DFT results

crystal; symmetry; method; remark; result
P4/mmm CoPt(100) on Cc Ga2Se3(010); -; r²SCAN+rVV10; this method failed a lab check: work of separation; ideal work of separation (W_sep) 1.98 J/m²
Ba2OTe(001) covered by HoHg(100); -; r²SCAN+rVV10 with HSE06 band edges; "this method failed a lab check: a barrier's change between two metals on one substrate; 4f levels left out"; "electron barrier height 0.0603 eV; hole barrier height 2.36 eV"
Ag2GeO3; P212121; DFT (r2SCAN); -; formation energy per atom -0.97 eV atom⁻¹
rhombohedral GeTe(11-20) on MgB4(101); -; r²SCAN+rVV10; -; "ideal work of separation (W_sep) 1.56 J/m²; shortest interatomic distance across the interface 2.09 Å; interface dipole 1.67 eV"
Immm LiC(112) on P63mc CdS(11-20); -; r²SCAN+rVV10; -; "ideal work of separation (W_sep) 0.480 J/m²; shortest interatomic distance across the interface 2.28 Å; interface dipole -0.990 eV"
Pt(100) on OsP2(101); -; r²SCAN+rVV10; -; "shortest interatomic distance across the interface 2.26 Å; interface dipole 0.735 eV"
Im-3m Cr(100) on Fd-3m LaMg2(100); -; r²SCAN+rVV10; -; "ideal work of separation (W_sep) 1.91 J/m²; shortest interatomic distance across the interface 2.64 Å; contact potential across the interface 0.850 eV"
Fm-3m LiBr(110) on F-43m ThNiSn(110); -; r²SCAN+rVV10; -; "ideal work of separation (W_sep) 0.654 J/m²; shortest interatomic distance across the interface 2.55 Å; interface dipole -0.571 eV"